Simulation summary

formula & case & theory & remark & built-in potential difference at zero D field (electron SBH, top minus bottom) [V] \\
\hline
a shorted capacitor of polar (Pca21) Hf0.5Zr0.5O2 (001) between Ti-ended TiN(111) electrodes & 8 cation planes thick, ordered alloy, rock-salt TiN strained to fit the film, single domain, polarization counted from cubic fluorite, with Sn in place of all the outermost cations at its top interface & RPBE on r2SCAN+rVV10 geometries & not checked against measurements; an interface reacted; such voltages were far off in lab checks, mostly with the wrong sign & 1.54 \\